First-principles data

Crystal & Symmetry & Case & measured & Method & Remark & Result \\
\hline
In2 Pd9 Sn1 & P$\bar{3}$m1 & at the lattice parameters of Ag$_{9}$In$_{2}$Sn & - & DFT-r2SCAN & doubtful & density of states N(E) averaged over approximately E$_{F}$ ± 0.4 eV 0.601 states/eV per atom \\
C1 Mn1 O1 Si1 & Cm & - & - & MACE-MPA-0 (machine-learned potential) & - & modulus of rigidity (Hill average) 33.08 GPa; Young's modulus E in the Hill approximation 93.10 GPa; VRH Poisson's ratio 0.407; longitudinal acoustic velocity (polycrystalline average) 7.381 km s⁻¹; transverse sound velocity v$_{t}$ of the polycrystalline aggregate 2.923 km s⁻¹; θ$_{D}$ from elastic constants 431.9 K \\
Ca2 Hf1 O6 Sn1 & Amm2 & - & - & DFT-PBEsol & without LO-TO splitting & top zone-centre optical mode 817 cm-1 \\
Co1 Ni1 Pd2 Si2 Ti2 & Pm & - & - & revPBE & - & density of states N(E) averaged over approximately E$_{F}$ ± 0.2 eV 0.673 states/eV per atom \\
Ga1 In2 N6 Sc3 & P3m1 & - & - & PET-OMAD-S (machine-learned potential) & - & modulus of rigidity (Hill average) 112.1 GPa; Young's modulus E in the Hill approximation 280.9 GPa; C11 362.2 GPa; C12 122.0 GPa; C13 90.41 GPa; C33 375.2 GPa \\
RbAgO & I4/mmm & -1.5% biaxial strain in the (100) plane & - & DFT-r2SCAN & - & E(ε) − E(0) 2.059 meV/atom; average of the two in-plane principal stresses (tension taken as positive) -0.829 GPa \\
Ag2 Al1 Cu1 & P4/mmm & at a pressure of 8 GPa & - & DFT-PBEsol & - & ΔV/V$_{0}$ -5.281 % \\
S4 Sn1 V1 & P3m1 & (0001) in-plane biaxial strain of -1.5% & - & DFT (LDA) & - & maximum site-projected spin moment 1.237 μB \\
germanium-IV & - & at a pressure of 2.5 GPa & - & DFT (LDA) & - & density of states N(E) averaged over approximately E$_{F}$ ± 0.2 eV 0.181 states/eV per atom; H − H(R$\bar{3}$) 1.720 meV/atom \\
Ga1 In1 Se1 Te1 & P3m1 & - & - & PBE+D3(BJ) & - & formation enthalpy -0.37 eV atom⁻¹ \\
rock salt aluminum arsenide & - & (001) in-plane biaxial strain of -3% & - & LAK & - & density of states N(E) averaged over approximately E$_{F}$ ± 0.2 eV 0.308 states/eV per atom; mean Fermi speed 7.408 10⁵ m/s; average of the two in-plane principal stresses (tension taken as positive) -6.809 GPa \\
In2 P1 Sb1 & P$\bar{4}$m2 & at a pressure of 3 GPa & - & DFT-r2SCAN & - & volume 28.8 A^3/atom \\
Cr1 O3 Pb1 & Pm$\bar{3}$m & - & ordered moment 1.9 μB (perovskite, for Cr, neutron diffraction) & PBEsol+U & not the ground state & C44 93.91 GPa; maximum site-projected spin moment 2.489 μB; VRH Poisson's ratio 0.359 \\
N1 Se1 Ta1 & C2/m & - & - & SCAN & - & direction-averaged hole mass m$_{h}$ (harmonic mean) 0.844 m_e \\
Al5 Ni1 & C2/m & (001) in-plane biaxial strain of +1.5% & - & DFT-r2SCAN & - & maximum distance from Ni to its first-shell neighbors 2.802 Å; lattice strain Δd/d$_{0}$ of the (001) planes -1.089 % \\
O6 Sc1 Sr2 Ta1 & C2/c & - & - & PBE0 & - & theoretical energy gap 5.76 eV \\
MoTaN2 & P4/mmm & - & - & DFT-PBEsol & doubtful & density of states N(E) averaged over approximately E$_{F}$ ± 0.2 eV 0.565 states/eV per atom \\
1T-PtSe2 & P-3m1 & +3% biaxial strain in the (0001) plane, other dimensions held & - & PBE+D3(BJ) & without LO-TO splitting & top zone-centre optical mode 207 cm-1 \\
HfTiN & Cmmm & -2% biaxial strain in the (100) plane & - & optB88-vdW & - & density of states N(E) averaged over approximately E$_{F}$ ± 0.2 eV 0.453 states/eV per atom; E(ε) − E(0) 16.49 meV/atom; average of the two in-plane principal stresses (tension taken as positive) -10.14 GPa \\
Al1 In4 P5 & R3m & -1% axial strain in the [0001] direction & - & DFT-PBEsol & - & volume 24.2 A^3/atom \\
Mo2 S1 Se3 & Pmn2$_{1}$ & -2.4% biaxial strain in (001), no Poisson relaxation & - & rev-vdW-DF2 & doubtful & conduction-band effective mass 0.48 m_e \\
Mo1 Nb1 & Cmmm & - & - & DFT-r2SCAN & - & crystal density 9.398 g cm⁻³; average nearest-neighbor distance ⟨d$_{NN}$⟩ 2.770 Å; unit-cell parameter a 3.224 Å; b-axis length 4.595 Å; c-axis lattice parameter 4.505 Å; minimum distance from Mo to any other atom 2.770 Å \\
GeSi9 & Cm & - & - & PET-MAD-S 1.6 (machine-learned potential) & without LO-TO splitting & top zone-centre optical mode 505 cm-1 \\
Nb1 Se3 Te1 W1 & P3m1 & +2.25% biaxial strain in (0001), no Poisson relaxation & - & optB88-vdW & - & density of states N(E) averaged over approximately E$_{F}$ ± 0.2 eV 0.573 states/eV per atom \\